First-principles data

Crystal	Symmetry	Case	Method	Remark	Result
zinc-blende ZnS	F-43m	Na on Zn's site next to interstitial H, charge 0, C3v symmetry, local vibrational mode: the 3rd highest of 8, 2-fold degenerate	r²SCAN	-	share of the mode's kinetic energy (on the defect's Na) 0.24; share of the mode's kinetic energy (on an S 2.53 Å from the defect's Na, the highest in share of 3 such) 0.20; share of the mode's kinetic energy (on an S 2.53 Å from the defect's Na, the 2nd highest in share of 3 such) 0.20; share of the mode's kinetic energy (on an S 2.53 Å from the defect's Na, the 3rd highest in share of 3 such) 0.20
diamond-cubic Ge	Fd-3m	N on Ge's site next to interstitial H, at the measured lattice, charge 0, C3v symmetry, local vibrational mode: the 2nd highest of 4, a bend or wag of H across its bond to N, 2-fold degenerate	r²SCAN	-	share of the mode's kinetic energy (on the defect's H) 0.97; share of the mode's kinetic energy (on the defect's N) 0.03
alpha-quartz silicon dioxide	-	O–C complex (Oᵢ–C_Si), charge 0, C1 symmetry, local vibrational mode: the 5th highest of 5, in a phonon gap	r²SCAN	may lie within the host's longitudinal optical band	share of the mode's kinetic energy (on an O 1.45 Å from the defect's O) 0.24; share of the mode's kinetic energy (on an O 1.39 Å from the defect's C) 0.23; share of the mode's kinetic energy (on a nearby Si, the higher in share of 2 such) 0.16; share of the mode's kinetic energy (on a nearby Si, the lower in share of 2 such) 0.08; share of the mode's kinetic energy (on the defect's O) 0.06; share of the mode's kinetic energy (on an O 1.38 Å from the defect's C, the higher in share of 2 such) 0.06
silicon	-	N–C complex (Nᵢ–C_Si), charge +1, Cs symmetry, local vibrational mode: the 4th highest of 5	r²SCAN	-	share of the mode's kinetic energy (on the defect's C) 0.72; share of the mode's kinetic energy (on a Si 1.69 Å from the defect's N) 0.06; share of the mode's kinetic energy (on a Si 2.02 Å from the defect's C, the higher in share of 2 such) 0.04; share of the mode's kinetic energy (on a Si 2.02 Å from the defect's C, the lower in share of 2 such) 0.04; share of the mode's kinetic energy (on a Si 2.05 Å from the defect's C) 0.04; share of the mode's kinetic energy (on the defect's N) 0.02
gallium(III) nitride	-	Zn–B complex (ZnGa–BGa), charge -1, C1 symmetry, local vibrational mode: the 5th highest of 8, mainly a stretch of N-B, in a phonon gap	r²SCAN	-	share of the mode's kinetic energy (on an N 1.70 Å from the defect's B) 0.34; share of the mode's kinetic energy (on the defect's B) 0.28; share of the mode's kinetic energy (on an N 1.68 Å from the defect's B) 0.10; share of the mode's kinetic energy (on an N 1.67 Å from the defect's B) 0.06; angle of the motion from the c axis (for the defect's B) 15 degrees
4H-silicon carbide	-	C–C complex (Cᵢ–Cᵢ), 4H polytype, charge 0, Cs symmetry, local vibrational mode: the 5th highest of 7	r²SCAN	may lie within the host's longitudinal optical band	share of the mode's kinetic energy (on a C 1.44 Å from the defect's C) 0.53; share of the mode's kinetic energy (on a C 1.42 Å from the defect's C) 0.11; share of the mode's kinetic energy (on the other of the defect's two C) 0.11; share of the mode's kinetic energy (on one of the defect's two C) 0.04; share of the mode's kinetic energy (on a Si 1.75 Å from the defect's C) 0.03; share of the mode's kinetic energy (on a Si 1.71 Å from the defect's C) 0.02
bixbyite indium sesquioxide	Ia-3	N–C complex (NO–CO), charge +3, C1 symmetry, local vibrational mode: the 5th highest of 7	r²SCAN	-	share of the mode's kinetic energy (on the defect's N) 0.57; share of the mode's kinetic energy (on an O 1.35 Å from the defect's C) 0.21; share of the mode's kinetic energy (on an O 1.32 Å from the defect's C) 0.15; share of the mode's kinetic energy (on the defect's C) 0.04; angle of the motion from a ⟨110⟩ direction (for the defect's N) 9 degrees
zinc(II) oxide	-	H–S complex (Hᵢ–S_O), charge +1, Cs symmetry, local vibrational mode: the 4th highest of 4 found about its light atoms, mostly of atoms other than the defect's H, in a phonon gap	r²SCAN	further local modes may be missing	share of the mode's kinetic energy (on an O 0.98 Å from the defect's H) 0.63; share of the mode's kinetic energy (on a nearby S) 0.10; share of the mode's kinetic energy (on a nearby Zn) 0.07; share of the mode's kinetic energy (on the defect's H) 0.03
m-hafnium dioxide	-	N–N complex (Nᵢ–Nᵢ), charge 0, C1 symmetry, local vibrational mode: the only one, mainly a stretch of N-N	r²SCAN	-	share of the mode's kinetic energy (on the other of the defect's two N) 0.50; share of the mode's kinetic energy (on one of the defect's two N) 0.50
IGZO	P2/m	Si–N complex (SiGa–NO), Ga and Zn ordered in rows, charge +2, C1 symmetry, local vibrational mode: the 2nd highest of 3	r²SCAN	-	share of the mode's kinetic energy (on the defect's Si) 0.40; share of the mode's kinetic energy (on an O 1.65 Å from the defect's Si) 0.27; share of the mode's kinetic energy (on an O 1.66 Å from the defect's Si) 0.23; share of the mode's kinetic energy (on the defect's N) 0.07
zinc-blende SiGe	F-43m	interstitial O, an ordered alloy, charge 0, Cs symmetry, local vibrational mode: the highest of 2, mainly a stretch of Si-O	r²SCAN	-	share of the mode's kinetic energy (on the defect's O) 0.78; share of the mode's kinetic energy (on a Si 1.61 Å from the defect's O) 0.21; angle of the motion from a ⟨111⟩ direction (for the defect's O) 5 degrees
α-aluminium oxide	R-3c	O–H complex (Oᵢ–Hᵢ), charge +1, C1 symmetry, local vibrational mode: the highest of 4, mainly a stretch of O-H	r²SCAN	-	share of the mode's kinetic energy (on the defect's H) 0.92; share of the mode's kinetic energy (on an O 1.05 Å from the defect's H) 0.07; angle of the motion from the c axis (for the defect's H) 41 degrees
β-gallia	C2/m	O–H complex (Oᵢ–Hᵢ), charge +1, at a 3-fold site of O, C1 symmetry, local vibrational mode: the 2nd highest of 4, a bend or wag of H across its bond to O	r²SCAN	-	share of the mode's kinetic energy (on the defect's H) 0.96
beta-silicon nitride	-	Hf–C complex (HfSi–CSi), charge -2, C1 symmetry, local vibrational mode: the 2nd highest of 2, mainly a stretch of N-C	r²SCAN	-	share of the mode's kinetic energy (on the defect's C) 0.50; share of the mode's kinetic energy (on an N 1.38 Å from the defect's C) 0.37; share of the mode's kinetic energy (on an N 1.31 Å from the defect's C) 0.09; angle of the motion from the c axis (for the defect's C) 69 degrees
zircon-type ZrSiO₄	-	H–vacancy complex (Hᵢ–V_O), charge -1, C1 symmetry, local vibrational mode: the 2nd highest of 2	r²SCAN	may lie within the host's longitudinal optical band	share of the mode's kinetic energy (on the defect's H) 0.63; share of the mode's kinetic energy (on an O 2.21 Å from the defect's H) 0.10; share of the mode's kinetic energy (on an O 2.38 Å from the defect's H) 0.03; angle of the motion from the c axis (for the defect's H) 36 degrees
ordered Hf₀.₅Zr₀.₅O₂	Pc	Sr–N complex (SrHf–NO), polar orthorhombic phase, Hf and Zr in alternate (001) planes, charge 0, at a 3-fold site of O, C1 symmetry, local vibrational mode: the only one, mainly a stretch of O-N	r²SCAN	-	share of the mode's kinetic energy (on the defect's N) 0.53; share of the mode's kinetic energy (on an O 1.39 Å from the defect's N) 0.46
gallium(III) arsenide	-	vacancy–B complex (VGa–BGa), charge -3, Cs symmetry, local vibrational mode: the 2nd highest of 3	r²SCAN	-	share of the mode's kinetic energy (on the defect's B) 0.94; share of the mode's kinetic energy (on an As 2.16 Å from the defect's B) 0.02; angle of the motion from a ⟨100⟩ direction (for the defect's B) 6 degrees
cubic yttrium(III) oxide	-	H–Al complex (Hᵢ–Al_Y), charge +1, C1 symmetry, local vibrational mode: the 5th highest of 6, mainly a stretch of O-Al	r²SCAN	the structure may be metastable in r2SCAN; may lie within the host's longitudinal optical band	share of the mode's kinetic energy (on an O 1.83 Å from the defect's Al) 0.22; share of the mode's kinetic energy (on the defect's Al) 0.20; share of the mode's kinetic energy (on a nearby O) 0.12; share of the mode's kinetic energy (on an O 1.85 Å from the defect's Al) 0.03; share of the mode's kinetic energy (on an O 1.82 Å from the defect's Al) 0.03